At the HSE06 level, the (110) surface of Pd8Zn2Sb (C2/m) (11.6 Å film) (remark: doubtful: it includes the strain energy of another functional's geometry) shows a surface energy per unit area of 1.40 J m-2.
According to HSE06, ZrAl$_{2}$PbO$_{6}$(10$\bar{1}$0) (P$\bar{3}$m1, no. 164) (11.9 Å thick layer) has a surface energy per unit area of -0.44 J m-2.
According to HSEsol, Zn$_{9}$Mg$_{2}$Ca(100) (C2/m, no. 12) (12.7 Å thick layer) (remark: doubtful: it includes the strain energy of another functional's geometry) has a surface energy per unit area of 1.06 J m-2.
At the LDA level, Al$_{2}$InN$_{3}$(010) (Cc, no. 9) (4.9 Å thick layer) (remark: doubtful: it includes the strain energy of another functional's geometry) shows a surface energy per unit area of 2.20 J m-2.
At the MACE-MPA-0 (machine-learned potential) level, Zn$_{2}$AgSc$_{4}$Mg(11$\bar{2}$0) (R$\bar{3}$m, no. 166) (11.9 Å thick layer) shows a surface energy per unit area of 1.11 J m-2.
According to vdW-DF2, Ga$_{4}$PtRu$_{3}$(10$\bar{1}$0) (R$\bar{3}$m, no. 166) (4.9 Å thick layer) (remark: doubtful: it includes the strain energy of another functional's geometry) has a surface energy per unit area of 1.14 J m-2.
According to r²SCAN+rVV10, GaNi$_{2}$Sc(110) (Fm$\bar{3}$m, no. 225) (6.3 Å thick layer) has a surface energy per unit area of 1.75 J m-2.
According to PBEsol, Al$_{4}$AgCo$_{2}$(11$\bar{2}$0) (R$\bar{3}$m, no. 166) (7.0 Å thick layer) has a surface energy per unit area of 1.65 J m-2.
According to MACE-MPA-0 (machine-learned potential), TiAl$_{2}$SrO$_{6}$(100) (C2/c, no. 15) (7.8 Å thick layer) has a surface energy per unit area of 0.43 J m-2.
At the r2SCAN level, NbRb$_{2}$Cl$_{6}$(111) (Fm$\bar{3}$m, no. 225) (23.0 Å thick layer) shows a surface energy per unit area of 0.09 J m-2.
According to rVV10, Pt$_{2}$Fe(101) (I4/mmm, no. 139) (13.2 Å thick layer) (remark: doubtful: it includes the strain energy of another functional's geometry) has a surface energy per unit area of 2.12 J m-2.
According to PET-OMat-S (machine-learned potential), Bi$_{2}$SnZn(110) (I$\bar{4}$2d, no. 122) (6.9 Å thick layer) has a surface energy per unit area of 0.30 J m-2.
According to r²SCAN+rVV10, the (100) surface of Ta4Cr (I4/m) (10.8 Å film) has a surface energy per unit area of 3.37 J m-2.
At the MACE-MPA-0 (machine-learned potential) level, the (11-20) surface of Sc3S2 (R-3m) (7.1 Å film) shows a surface energy per unit area of 1.01 J m-2.
At the r2SCAN level, Ag$_{3}$MnS$_{4}$(100) (I$\bar{4}$2m, no. 121) (14.0 Å thick layer) shows a surface energy per unit area of 0.44 J m-2.
According to PBEsol, the (001) surface of Rh2Ni (Pmmn) (15.5 Å film) has a surface energy per unit area of 2.75 J m-2.
According to BLYP, Ni$_{2}$CoV$_{2}$Si$_{4}$(11$\bar{2}$0) (P3m1, no. 156) (7.5 Å thick layer) (remark: doubtful: it includes the strain energy of another functional's geometry) has a surface energy per unit area of 1.23 J m-2.
According to r2SCAN, CrTiAs(10$\bar{1}$0) (P$\bar{6}$2m, no. 189) (5.7 Å thick layer) (remark: doubtful) has a surface energy per unit area of 1.61 J m-2.
According to HSE12s, NiNbTa(110) (Fmmm, no. 69) (6.3 Å thick layer) (remark: doubtful: it includes the strain energy of another functional's geometry) has a surface energy per unit area of 2.81 J m-2.
At the r2SCAN level, the (010) surface of Y3Au2Zn3 (Cmcm) (10.3 Å film) shows a surface energy per unit area of 1.03 J m-2.
At the LDA level, NiMn$_{3}$(0001) (P6$_{3}$/mmc, no. 194) (5.9 Å thick layer) (remark: doubtful: it includes the strain energy of another functional's geometry) shows a surface energy per unit area of 5.12 J m-2.
According to r²SCAN+rVV10, theta-tantalum nitride(11$\bar{2}$0) (7.3 Å thick layer) (remark: doubtful: it includes the strain energy of another functional's geometry) has a surface energy per unit area of 3.76 J m-2.
According to HSE06, MnK$_{2}$Cl$_{4}$Br$_{2}$(101) (I4/mmm, no. 139) (17.0 Å thick layer) has a surface energy per unit area of 0.05 J m-2.
According to MEAM (force field), the (100) surface of Ti3Pd7 (C2/m) (20.6 Å film) has a surface energy per unit area of 2.56 J m-2.
According to PBEsol, AlNiPt$_{2}$Co$_{2}$(010) (C2/m, no. 12) (3.7 Å thick layer) has a surface energy per unit area of 2.35 J m-2.
According to PET-OMat-S (machine-learned potential), Sn$_{2}$Co$_{4}$ScGe$_{4}$(100) (I$\bar{4}$2m, no. 121) (9.7 Å thick layer) has a surface energy per unit area of 1.32 J m-2.
According to PBEsol, AgPrSb$_{2}$(101) (P4/nmm, no. 129) (4.0 Å thick layer) has a surface energy per unit area of 0.94 J m-2.
At the PBEsol level, AlAg(001) (P2$_{1}$/m, no. 11) (6.6 Å thick layer) shows a surface energy per unit area of 1.02 J m-2.
At the SevenNet-0 (machine-learned potential) level, the (110) surface of TaRuCoZn (F-43m) (4.2 Å film) shows a surface energy per unit area of 1.65 J m-2.
According to PBEsol, AlZnPdTi(110) (F$\bar{4}$3m, no. 216) (8.7 Å thick layer) has a surface energy per unit area of 1.51 J m-2.
According to PBEsol, Al$_{2}$Fe$_{3}$B$_{2}$(100) (Cmmm, no. 65) (5.8 Å thick layer) has a surface energy per unit area of 3.06 J m-2.
At the PBEsol level, Al$_{2}$CuNi(110) (P4/mmm, no. 123) (6.1 Å thick layer) shows a surface energy per unit area of 1.49 J m-2.